Relaxed structures from a DFT study of interstitial C near the interface of Al2O3 on 4H-SiC(0001)

They can include metastable forms and reference structures, such as a clean host or a free molecule. Learned potentials proposed many of the starting structures, and made any amorphous part.

A periodic cell (Al50C76H4O81Si75), relaxed in r2SCAN:
286
Lattice="11.0974 0 0 -0.4268 11.0892 0 0.2194 0.2714 24.2736" pbc="T T T"
C 8.187 0.808 0.102
C 5.63 9.638 0.108
C 10.329 3.088 0.228
C 7.312 3.746 0.212
C 4.281 4.436 0.173
C 6.489 6.654 0.216
C 3.441 7.509 0.231
C 0.443 8.202 0.185
C 8.696 8.916 0.243
C 2.594 10.472 0.239
C 0.055 0.109 0.26
C 5.173 1.515 0.304
C 2.213 2.338 0.379
C 1.296 5.237 0.373
C 9.462 5.979 0.428
Si 6.498 0.271 0.775
Si 8.61 2.526 0.787
Si 5.606 3.267 0.839
Si 4.742 6.186 0.753
Si 1.715 7.018 0.845
Si 6.911 8.403 0.761
Si 3.976 9.212 0.799
Si 0.857 9.908 0.828
Si 9.002 10.691 0.838
Si 0.458 1.846 0.889
Si 7.731 5.447 0.901
Si 3.488 1.066 0.969
Si 2.64 4.059 1.009
Si 9.925 7.698 0.982
Si 10.71 4.746 1.058
C 3.992 9.226 2.63
C 6.481 0.307 2.699
C 8.602 2.53 2.722
C 5.596 3.264 2.747
C 4.737 6.224 2.703
C 6.934 8.438 2.688
C 0.87 9.949 2.711
C 9.015 10.678 2.737
C 3.462 1.051 2.82
C 0.488 1.81 2.785
C 7.731 5.468 2.789
C 1.771 7.018 2.758
C 9.892 7.703 2.842
C 2.617 4.044 2.86
C 10.728 4.757 2.89
Si 2.267 8.818 3.185
Si 5.218 7.944 3.319
Si 1.743 0.542 3.415
Si 9.862 1.306 3.391
Si 6.894 2.03 3.356
Si 3.903 2.786 3.434
Si 9.001 4.239 3.433
Si 6.014 4.989 3.387
Si 3.04 5.798 3.432
Si 8.173 7.197 3.4
Si 10.275 9.445 3.401
Si 7.313 10.166 3.361
Si 4.358 10.91 3.374
Si 0.909 3.516 3.466
Si 0.089 6.499 3.471
C 2.662 8.933 4.902
C 5.313 7.884 5.244
C 1.709 0.512 5.312
C 9.844 1.3 5.298
C 6.878 2.028 5.271
C 3.881 2.744 5.32
C 0.902 3.495 5.346
C 8.991 4.227 5.323
C 6.009 4.967 5.289
C 3.033 5.75 5.345
C 8.184 7.173 5.296
C 10.128 9.451 5.288
C 7.266 10.159 5.27
C 4.363 10.918 5.275
C 0.032 6.425 5.356
C 1.648 8.519 5.685
Si 6.46 0.314 5.912
Si 3.444 0.993 5.917
Si 0.454 1.773 5.946
Si 8.563 2.515 5.934
Si 5.596 3.246 5.922
Si 7.718 5.465 5.928
Si 4.764 6.214 5.932
Si 9.854 7.69 5.935
Si 6.943 8.412 5.918
Si 4.141 9.147 5.878
Si 8.926 10.681 5.923
Si 2.614 3.987 5.956
Si 10.693 4.703 5.963
Si 0.641 9.961 5.988
Si 1.687 6.791 6.148
C 6.43 0.278 7.801
C 3.45 1.009 7.802
C 0.461 1.758 7.835
C 8.553 2.501 7.827
C 5.597 3.246 7.812
C 2.605 3.968 7.846
C 7.725 5.467 7.814
C 4.746 6.199 7.824
C 9.857 7.688 7.818
C 6.875 8.417 7.812
C 3.882 9.128 7.774
C 8.979 10.652 7.818
C 10.702 4.705 7.851
C 0.855 9.895 7.863
C 1.732 6.855 7.979
Si 5.159 1.516 8.428
Si 2.593 10.377 8.425
Si 8.117 0.775 8.457
Si 2.181 2.24 8.457
Si 10.261 2.979 8.46
Si 7.296 3.759 8.467
Si 4.317 4.47 8.456
Si 1.308 5.149 8.544
Si 9.427 5.965 8.462
Si 6.454 6.691 8.467
Si 3.46 7.41 8.476
Si 0.452 8.146 8.498
Si 8.57 8.919 8.457
Si 5.589 9.637 8.458
Si 10.686 11.13 8.477
C 5.16 1.529 10.301
C 10.252 2.964 10.344
C 9.443 5.981 10.336
C 8.561 8.921 10.336
C 2.598 10.389 10.344
C 8.1 0.765 10.352
C 2.186 2.247 10.368
C 7.304 3.779 10.385
C 4.312 4.466 10.353
C 1.309 5.155 10.428
C 6.454 6.685 10.354
C 3.448 7.419 10.373
C 0.465 8.139 10.383
C 5.569 9.633 10.365
C 10.705 11.102 10.353
Si 0.462 1.744 10.929
Si 8.533 2.486 10.918
Si 5.604 3.243 10.939
Si 8.975 10.639 10.935
Si 6.387 0.274 10.986
Si 3.476 1.031 10.961
Si 2.614 3.965 10.979
Si 10.668 4.702 10.979
Si 4.754 6.196 10.966
Si 1.739 6.888 10.99
Si 9.84 7.703 10.988
Si 6.858 8.405 11.009
Si 3.864 9.141 10.967
Si 0.895 9.863 10.967
Si 7.77 5.524 11.053
H 0.503 1.71 12.404
H 4.724 6.166 12.458
O 6.169 0.32 12.616
O 3.619 1.118 12.639
O 8.412 2.434 12.578
O 5.588 3.169 12.611
O 10.552 4.663 12.559
O 9.731 7.884 12.64
O 6.892 8.28 12.61
O 3.741 9.237 12.621
O 0.888 9.68 12.614
O 9.051 10.723 12.568
O 2.765 3.983 12.656
O 7.979 5.695 12.685
O 1.831 6.85 12.654
Al 4.245 10.809 13.486
Al 3.983 2.873 13.586
Al 8.096 7.427 13.574
Al 9.332 4.105 13.687
Al 2.008 8.481 13.689
Al 10.162 9.428 13.711
Al 9.556 1.042 13.766
Al 6.89 2.358 13.766
Al 2.557 5.427 13.939
O 10.313 2.62 14.144
O 10.49 11.126 14.409
O 7.952 1.026 14.615
O 5.125 1.926 14.645
O 7.72 3.768 14.61
O 8.685 8.915 14.629
O 2.714 10.148 14.608
O 3.933 4.392 14.739
O 2.886 7.093 14.738
O 0.464 8.739 14.783
O 2.046 1.716 14.851
Al 1.108 11.084 14.859
Al 0.702 2.826 15.046
O 1.259 4.572 14.959
O 9.75 5.23 15.07
O 5.162 10.433 15.132
O 7.608 6.824 15.251
Al 7.92 5.141 15.748
Al 6.679 11.173 15.783
Al 0.133 5.511 15.979
Al 3.833 9.614 16.071
Al 8.14 8.388 16.233
Al 4.737 1.393 16.267
Al 4.441 4.412 16.423
Al 2.849 7.173 16.496
O 10.966 2.41 16.625
O 0.986 6.897 16.644
Al 0.378 8.623 16.609
O 0.599 10.696 16.602
O 6.232 4.395 16.76
O 4.537 8.005 16.832
O 6.397 1.384 16.896
O 2.32 8.893 16.858
O 7.37 10.019 16.906
O 3.482 11.124 17.027
O 4.053 2.793 17.142
O 9.705 8.463 17.152
O 8.872 5.074 17.331
O 3.257 5.546 17.272
Al 0.239 0.961 17.547
O 0.337 4.722 17.635
Al 6.849 2.954 17.691
Al 10.032 3.586 17.74
O 7.29 7.453 17.726
Al 1.924 10.465 17.85
O 8.53 2.628 18.063
Al 5.626 7.784 18.219
O 1.849 1.127 18.355
Al 1.869 5.196 18.407
Al 8.644 6.489 18.37
O 9.664 11.238 18.527
Al 3.274 2.145 18.588
O 0.586 9.077 18.602
Al 7.124 10.321 18.685
O 5.543 9.496 18.883
Al 9.906 9.086 18.971
O 10.626 2.64 19.221
O 2.372 3.586 19.201
Al 9.15 1.475 19.38
O 6.168 3.47 19.354
O 9.831 7.248 19.425
O 2.676 10.045 19.365
O 7.37 0.825 19.542
O 4.601 1.209 19.469
O 5.36 6.465 19.523
O 8.195 9.305 19.603
O 1.693 6.457 19.681
Al 4.304 10.488 19.656
O 8.135 5.522 19.777
Al 1.79 8.427 19.813
Al 6.474 5.125 19.948
Al 1.002 2.864 20.101
Al 5.922 2.059 20.451
O 3.414 8.159 20.549
Al 9.438 6.29 20.926
O 10.226 9.724 20.921
O 1.523 1.389 21.01
Al 4.425 6.914 21.073
O 9.624 1.188 21.173
O 0.676 4.196 21.186
Al 1.51 5.822 21.427
Al 8.547 9.198 21.395
O 4.534 10.348 21.418
Al 11.159 0.288 21.461
O 1.38 9.061 21.506
O 4.422 2.577 21.595
O 3.422 5.484 21.596
O 11.024 6.839 21.737
O 8.301 7.412 21.719
O 7.208 2.352 21.785
O 6.449 5.158 21.786
O 5.752 7.899 21.837
O 7.309 10.386 21.929
O 9.253 4.696 22.02
Al 3.042 9.345 22.003
Al 2.976 1.467 22.106
Al 8.282 0.967 22.364
Al 5.798 9.625 22.434
Al 7.659 3.967 22.52
Al 0.013 8.509 22.522
Al 3.939 4.08 22.615
Al 6.896 6.799 22.563
Al 10.85 4.211 22.739
O 2.739 10.975 22.987
O 0.367 0.456 23.112
O 3.517 8.013 23.064
O 9.402 9.173 23.102
O 2.605 2.832 23.175
O 1.24 5.261 23.219
H 5.357 1.784 23.484
H 9.733 6.293 23.614

A periodic cell (Al50C76H4O81Si75), relaxed in r2SCAN:
286
Lattice="11.0974 0 0 -0.4268 11.0892 0 0.2194 0.2714 24.2736" pbc="T T T"
C 8.193 0.787 0.146
C 2.65 10.502 0.088
C 0.051 0.121 0.217
C 10.311 3.094 0.225
C 7.318 3.746 0.22
C 4.284 4.437 0.18
C 6.493 6.651 0.229
C 3.434 7.508 0.243
C 0.462 8.205 0.215
C 5.599 9.617 0.179
C 5.192 1.519 0.301
C 8.697 8.912 0.269
C 2.216 2.339 0.354
C 1.289 5.225 0.374
C 9.466 6 0.448
Si 0.982 9.956 0.583
Si 6.491 0.256 0.806
Si 8.602 2.515 0.804
Si 5.612 3.267 0.843
Si 4.745 6.184 0.761
Si 6.903 8.394 0.796
Si 3.497 1.065 0.925
Si 0.45 1.864 0.874
Si 7.736 5.447 0.912
Si 1.72 6.992 0.858
Si 3.916 9.204 0.86
Si 9.029 10.671 0.878
Si 2.638 4.045 1.001
Si 9.931 7.723 1.022
Si 10.697 4.748 1.061
C 1.096 10.422 2.311
C 6.442 0.272 2.731
C 8.574 2.507 2.74
C 4.733 6.2 2.709
C 6.898 8.424 2.725
C 3.493 1.074 2.79
C 0.419 1.924 2.777
C 5.6 3.259 2.752
C 2.615 3.973 2.849
C 7.716 5.45 2.799
C 1.765 6.812 2.762
C 3.85 9.158 2.759
C 9.034 10.654 2.796
C 10.681 4.761 2.895
C 9.844 7.685 2.881
C 0.79 9.447 3.196
Si 1.725 0.777 3.366
Si 9.846 1.307 3.419
Si 6.869 2.007 3.374
Si 3.922 2.775 3.432
Si 8.975 4.219 3.448
Si 6.01 4.976 3.396
Si 3.06 5.675 3.419
Si 8.128 7.169 3.429
Si 5.176 7.923 3.358
Si 7.294 10.153 3.395
Si 4.299 10.875 3.408
Si 0.877 3.564 3.476
Si 0.04 6.463 3.483
Si 2.245 8.439 3.471
Si 10.148 9.37 3.627
C 1.715 0.545 5.257
C 9.837 1.279 5.321
C 6.854 2.007 5.287
C 3.879 2.747 5.319
C 8.982 4.224 5.337
C 5.996 4.969 5.299
C 3.029 5.704 5.319
C 8.123 7.177 5.325
C 5.156 7.923 5.278
C 7.269 10.144 5.3
C 4.288 10.876 5.301
C 0.886 3.502 5.35
C 0.031 6.46 5.364
C 2.188 8.623 5.35
C 10.183 9.396 5.459
Si 6.42 0.284 5.926
Si 3.432 1.019 5.92
Si 0.448 1.768 5.946
Si 8.55 2.503 5.948
Si 5.586 3.245 5.933
Si 7.698 5.458 5.948
Si 4.731 6.204 5.938
Si 6.851 8.418 5.94
Si 3.885 9.15 5.948
Si 0.865 9.885 5.893
Si 2.601 3.982 5.953
Si 10.693 4.725 5.97
Si 1.745 6.917 5.982
Si 9.815 7.665 6.001
Si 8.947 10.655 5.991
C 6.418 0.28 7.816
C 3.435 1.023 7.808
C 0.459 1.758 7.829
C 8.545 2.503 7.838
C 5.587 3.251 7.821
C 2.597 3.981 7.838
C 7.711 5.467 7.831
C 4.73 6.206 7.83
C 6.849 8.42 7.83
C 3.874 9.156 7.839
C 0.889 9.888 7.805
C 10.694 4.716 7.851
C 1.741 6.923 7.858
C 9.836 7.673 7.861
C 8.968 10.655 7.859
Si 5.148 1.522 8.437
Si 10.703 11.114 8.448
Si 8.107 0.781 8.475
Si 2.17 2.255 8.458
Si 10.26 2.982 8.457
Si 7.286 3.76 8.478
Si 4.307 4.478 8.458
Si 1.309 5.2 8.483
Si 9.415 5.959 8.485
Si 6.438 6.692 8.481
Si 3.448 7.431 8.476
Si 0.455 8.161 8.467
Si 8.552 8.915 8.475
Si 5.576 9.647 8.484
Si 2.585 10.393 8.458
C 5.152 1.535 10.31
C 10.251 2.969 10.339
C 9.435 5.979 10.35
C 8.551 8.922 10.35
C 10.709 11.1 10.333
C 8.093 0.771 10.367
C 2.178 2.262 10.369
C 7.297 3.782 10.393
C 4.307 4.473 10.354
C 1.309 5.187 10.385
C 6.446 6.688 10.371
C 3.438 7.427 10.373
C 0.465 8.149 10.363
C 5.566 9.64 10.391
C 2.59 10.406 10.367
Si 0.456 1.744 10.92
Si 8.532 2.492 10.921
Si 5.597 3.25 10.944
Si 8.977 10.644 10.931
Si 6.381 0.282 11.001
Si 3.466 1.047 10.971
Si 2.604 3.984 10.965
Si 10.673 4.709 10.968
Si 4.742 6.202 10.971
Si 1.733 6.903 10.983
Si 9.84 7.706 10.984
Si 6.853 8.408 11.028
Si 3.856 9.15 10.977
Si 0.889 9.868 10.967
Si 7.765 5.524 11.065
H 0.491 1.696 12.395
H 4.703 6.171 12.463
O 6.162 0.338 12.631
O 3.609 1.134 12.648
O 8.415 2.448 12.582
O 5.583 3.178 12.616
O 2.752 3.999 12.645
O 10.576 4.658 12.552
O 1.819 6.857 12.648
O 9.74 7.885 12.638
O 6.893 8.274 12.628
O 3.728 9.242 12.632
O 0.875 9.678 12.614
O 9.067 10.732 12.565
O 7.991 5.686 12.697
Al 4.236 10.821 13.499
Al 3.977 2.88 13.584
Al 8.11 7.428 13.58
Al 9.334 4.113 13.674
Al 2.01 8.484 13.685
Al 10.174 9.433 13.706
Al 9.562 1.047 13.769
Al 6.889 2.359 13.768
Al 2.549 5.43 13.931
O 10.315 2.626 14.144
O 10.493 11.129 14.419
O 7.955 1.027 14.614
O 5.117 1.927 14.647
O 7.722 3.766 14.614
O 8.702 8.914 14.63
O 2.717 10.158 14.619
O 3.923 4.392 14.735
O 2.88 7.093 14.732
O 0.474 8.744 14.786
O 2.046 1.717 14.863
Al 1.11 11.086 14.871
Al 0.703 2.828 15.047
O 1.257 4.574 14.958
O 9.749 5.238 15.063
O 5.162 10.44 15.143
O 7.613 6.83 15.255
Al 7.921 5.144 15.741
Al 6.684 11.176 15.786
Al 0.131 5.515 15.974
Al 3.837 9.613 16.081
Al 8.153 8.392 16.233
Al 4.734 1.386 16.267
Al 4.435 4.409 16.418
Al 2.851 7.17 16.49
O 10.968 2.405 16.625
O 0.986 6.897 16.645
Al 0.385 8.627 16.611
O 0.605 10.686 16.611
O 6.225 4.399 16.754
O 4.542 7.991 16.816
O 6.394 1.385 16.894
O 2.328 8.889 16.872
O 7.388 10.024 16.902
O 3.489 11.118 17.047
O 4.052 2.79 17.144
O 9.714 8.465 17.159
O 8.867 5.069 17.328
O 3.253 5.545 17.268
Al 0.241 0.954 17.544
O 0.329 4.723 17.628
Al 6.848 2.957 17.677
Al 10.026 3.583 17.73
O 7.301 7.456 17.727
Al 1.928 10.458 17.87
O 8.527 2.615 18.042
Al 5.63 7.772 18.203
O 1.85 1.124 18.354
Al 1.861 5.202 18.399
Al 8.649 6.485 18.369
O 9.672 11.237 18.534
Al 3.27 2.147 18.588
O 0.593 9.08 18.617
Al 7.128 10.309 18.683
O 5.544 9.488 18.841
Al 9.91 9.081 18.98
O 10.609 2.65 19.217
O 2.364 3.591 19.193
O 6.189 3.463 19.347
Al 9.139 1.474 19.37
O 9.833 7.245 19.428
O 2.684 10.047 19.392
O 7.357 0.816 19.537
O 4.589 1.212 19.492
O 5.372 6.455 19.516
O 8.198 9.309 19.62
Al 4.327 10.487 19.64
O 1.686 6.453 19.682
O 8.143 5.516 19.776
Al 1.79 8.418 19.827
Al 6.484 5.115 19.948
Al 0.985 2.881 20.088
Al 5.947 2.053 20.445
O 3.418 8.139 20.543
Al 9.439 6.283 20.927
O 10.236 9.712 20.933
O 1.513 1.412 20.989
O 9.604 1.176 21.145
Al 4.442 6.905 21.064
O 0.666 4.203 21.182
Al 11.154 0.297 21.419
Al 1.514 5.818 21.429
Al 8.556 9.19 21.415
O 4.629 10.285 21.372
O 1.396 9.043 21.534
O 4.455 2.637 21.566
O 3.423 5.496 21.604
O 11.025 6.829 21.743
O 8.306 7.403 21.725
O 7.223 2.334 21.799
O 6.454 5.143 21.789
O 5.756 7.869 21.858
Al 3.018 1.525 22.014
O 9.248 4.697 22.025
Al 3.084 9.355 21.962
O 7.329 10.362 21.993
Al 8.307 0.95 22.392
Al 7.664 3.952 22.527
Al 0.02 8.482 22.535
Al 5.808 9.594 22.48
Al 3.96 4.098 22.616
Al 6.908 6.779 22.575
Al 10.843 4.21 22.738
O 2.863 11.045 22.809
O 0.216 0.533 23.079
O 3.53 8.049 23.084
O 9.415 9.145 23.127
O 2.623 2.834 23.151
O 1.235 5.247 23.222
H 5.404 1.782 23.48
H 9.731 6.324 23.634

A periodic cell (Al50C76H4O81Si75, charge +1, net moment 1 μB), relaxed in r2SCAN:
286
Lattice="11.0974 0 0 -0.4268 11.0892 0 0.2194 0.2714 24.2736" pbc="T T T"
C 8.189 0.798 0.103
C 5.628 9.631 0.11
C 10.329 3.076 0.221
C 7.314 3.739 0.209
C 4.282 4.429 0.169
C 6.488 6.648 0.213
C 3.438 7.506 0.233
C 0.44 8.197 0.181
C 8.691 8.909 0.244
C 2.597 10.469 0.231
C 0.056 0.097 0.266
C 5.176 1.51 0.303
C 2.215 2.33 0.371
C 1.294 5.223 0.361
C 9.461 5.971 0.425
Si 4.742 6.179 0.744
Si 6.5 0.265 0.769
Si 8.61 2.517 0.78
Si 5.608 3.262 0.832
Si 1.708 7.002 0.818
Si 6.908 8.395 0.756
Si 3.972 9.212 0.79
Si 0.866 9.898 0.822
Si 9.003 10.681 0.836
Si 0.46 1.837 0.879
Si 7.73 5.44 0.893
Si 3.491 1.062 0.962
Si 2.641 4.049 0.997
Si 10.707 4.733 1.045
Si 9.921 7.691 0.973
C 3.98 9.227 2.633
C 6.487 0.301 2.698
C 8.604 2.52 2.72
C 5.598 3.261 2.745
C 4.733 6.221 2.701
C 1.76 6.976 2.743
C 6.928 8.435 2.688
C 0.903 9.928 2.725
C 9.027 10.667 2.741
C 3.467 1.048 2.818
C 0.493 1.797 2.781
C 7.73 5.463 2.785
C 9.889 7.698 2.838
C 2.616 4.028 2.851
C 10.723 4.74 2.881
Si 2.272 8.741 3.126
Si 5.215 7.942 3.311
Si 1.75 0.54 3.41
Si 9.866 1.3 3.388
Si 6.896 2.028 3.352
Si 3.907 2.782 3.429
Si 8.995 4.229 3.426
Si 6.013 4.987 3.382
Si 3.041 5.77 3.417
Si 8.166 7.193 3.395
Si 10.29 9.435 3.398
Si 7.32 10.16 3.358
Si 4.366 10.915 3.364
Si 0.909 3.505 3.459
Si 0.069 6.476 3.452
C 2.632 8.832 4.896
C 5.256 7.912 5.244
C 1.728 0.514 5.317
C 9.852 1.295 5.297
C 6.876 2.031 5.269
C 3.883 2.752 5.317
C 0.9 3.493 5.342
C 8.983 4.226 5.318
C 6 4.98 5.286
C 3.02 5.744 5.332
C 0.007 6.421 5.34
C 8.162 7.182 5.294
C 10.185 9.436 5.295
C 7.281 10.158 5.269
C 4.355 10.927 5.272
C 1.66 8.521 5.718
Si 6.47 0.321 5.914
Si 3.452 1.017 5.93
Si 8.563 2.513 5.936
Si 5.597 3.255 5.924
Si 7.709 5.468 5.929
Si 4.747 6.219 5.933
Si 9.837 7.687 5.941
Si 6.921 8.422 5.92
Si 4.127 9.202 5.917
Si 8.947 10.677 5.927
Si 0.456 1.776 5.951
Si 2.611 3.981 5.955
Si 10.681 4.692 5.961
Si 1.655 6.743 6.123
Si 0.66 10.007 6.055
C 6.429 0.286 7.8
C 3.45 1.023 7.809
C 0.461 1.765 7.838
C 8.553 2.506 7.826
C 5.596 3.256 7.811
C 2.602 3.979 7.842
C 10.698 4.713 7.846
C 7.72 5.474 7.812
C 4.738 6.21 7.82
C 9.851 7.694 7.818
C 6.865 8.425 7.809
C 3.869 9.149 7.786
C 8.983 10.655 7.818
C 0.856 9.911 7.899
C 1.727 6.877 7.95
Si 5.162 1.528 8.435
Si 8.118 0.782 8.461
Si 2.179 2.253 8.466
Si 10.259 2.986 8.464
Si 7.294 3.766 8.471
Si 4.315 4.479 8.459
Si 1.305 5.16 8.538
Si 9.421 5.97 8.465
Si 6.449 6.697 8.468
Si 3.457 7.419 8.477
Si 0.442 8.153 8.508
Si 8.563 8.925 8.461
Si 5.589 9.65 8.468
Si 2.594 10.402 8.458
Si 10.679 11.147 8.5
C 5.16 1.539 10.304
C 10.251 2.974 10.343
C 9.44 5.99 10.334
C 8.558 8.929 10.336
C 8.099 0.772 10.351
C 2.185 2.259 10.372
C 7.302 3.787 10.385
C 4.311 4.476 10.352
C 1.308 5.17 10.418
C 6.45 6.694 10.351
C 3.442 7.43 10.368
C 0.461 8.147 10.384
C 5.567 9.641 10.365
C 2.597 10.402 10.359
C 10.701 11.114 10.367
Si 0.46 1.758 10.94
Si 8.531 2.494 10.923
Si 5.603 3.253 10.946
Si 8.97 10.647 10.946
Si 6.386 0.282 10.991
Si 3.477 1.045 10.973
Si 2.613 3.978 10.982
Si 10.665 4.712 10.978
Si 4.751 6.206 10.967
Si 1.736 6.899 10.996
Si 9.835 7.71 10.993
Si 6.856 8.412 11.012
Si 3.863 9.149 10.976
Si 0.892 9.871 10.979
Si 7.766 5.532 11.055
H 0.505 1.729 12.413
H 4.72 6.181 12.457
O 6.167 0.322 12.616
O 3.619 1.127 12.644
O 8.411 2.44 12.578
O 5.585 3.177 12.614
O 10.553 4.672 12.557
O 9.728 7.891 12.641
O 6.888 8.288 12.609
O 3.747 9.241 12.624
O 0.888 9.678 12.619
O 9.044 10.729 12.575
O 2.762 3.994 12.655
O 7.974 5.708 12.681
O 1.829 6.857 12.654
Al 4.247 10.812 13.495
Al 3.976 2.876 13.597
Al 8.091 7.435 13.579
Al 9.338 4.112 13.694
Al 2.001 8.481 13.702
Al 10.163 9.43 13.723
Al 9.558 1.047 13.775
Al 6.891 2.368 13.775
Al 2.556 5.429 13.948
O 10.317 2.625 14.142
O 10.499 11.13 14.407
O 7.952 1.032 14.617
O 5.13 1.931 14.646
O 7.725 3.776 14.608
O 8.682 8.921 14.631
O 2.713 10.153 14.609
O 3.932 4.395 14.741
O 2.883 7.096 14.74
O 2.056 1.73 14.846
O 0.46 8.732 14.787
Al 1.115 11.1 14.868
Al 0.705 2.832 15.05
O 1.257 4.577 14.961
O 9.751 5.24 15.07
O 5.162 10.439 15.136
O 7.605 6.829 15.252
Al 7.918 5.146 15.75
Al 6.683 11.174 15.785
Al 0.132 5.516 15.984
Al 3.834 9.617 16.076
Al 8.141 8.389 16.235
Al 4.744 1.392 16.268
Al 4.446 4.414 16.424
Al 2.852 7.174 16.499
O 10.968 2.407 16.624
Al 0.381 8.622 16.613
O 0.604 10.704 16.605
O 0.99 6.896 16.653
O 6.237 4.398 16.758
O 4.539 8.007 16.829
O 6.403 1.384 16.899
O 2.321 8.896 16.859
O 7.373 10.019 16.908
O 3.484 11.127 17.031
O 4.059 2.795 17.14
O 9.707 8.463 17.151
O 8.874 5.07 17.331
O 3.261 5.548 17.271
Al 0.24 0.964 17.556
O 0.337 4.719 17.636
Al 6.856 2.955 17.687
Al 10.034 3.583 17.74
O 7.295 7.452 17.727
Al 1.925 10.467 17.853
O 8.535 2.622 18.065
Al 5.63 7.783 18.212
O 1.852 1.13 18.365
Al 1.872 5.194 18.402
Al 8.649 6.487 18.368
O 9.67 11.229 18.536
Al 3.282 2.146 18.584
O 0.586 9.08 18.603
Al 7.125 10.319 18.686
O 5.546 9.492 18.883
Al 9.906 9.086 18.965
O 10.633 2.626 19.216
O 2.38 3.586 19.199
Al 9.155 1.47 19.382
O 6.175 3.465 19.351
O 9.832 7.249 19.425
O 2.679 10.04 19.366
O 7.372 0.823 19.55
O 4.604 1.206 19.469
O 5.365 6.458 19.514
O 8.198 9.306 19.606
Al 4.307 10.487 19.649
O 1.694 6.455 19.678
O 8.141 5.518 19.777
Al 1.792 8.423 19.809
Al 6.48 5.119 19.939
Al 1.012 2.853 20.091
Al 5.934 2.05 20.442
O 3.414 8.152 20.551
Al 9.441 6.287 20.922
O 10.229 9.711 20.941
O 1.526 1.383 21.016
Al 4.429 6.902 21.052
O 9.631 1.182 21.179
O 0.677 4.187 21.176
Al 1.509 5.817 21.417
Al 8.542 9.191 21.394
O 4.534 10.345 21.415
Al 11.165 0.282 21.463
O 1.385 9.06 21.504
O 4.431 2.573 21.594
O 3.424 5.482 21.596
O 11.025 6.835 21.738
O 8.301 7.406 21.72
O 7.211 2.345 21.788
O 6.448 5.15 21.782
O 5.745 7.889 21.837
O 7.306 10.378 21.934
O 9.254 4.69 22.021
Al 3.046 9.34 21.992
Al 2.989 1.462 22.096
Al 8.282 0.958 22.358
Al 5.794 9.615 22.428
Al 7.66 3.961 22.513
Al 0.005 8.517 22.502
Al 3.946 4.075 22.603
Al 6.894 6.791 22.555
Al 10.85 4.196 22.724
O 2.748 10.973 22.988
O 0.38 0.421 23.119
O 3.516 8.024 23.073
O 9.393 9.165 23.108
O 2.612 2.823 23.171
O 1.238 5.243 23.212
H 5.36 1.78 23.483
H 9.732 6.286 23.61
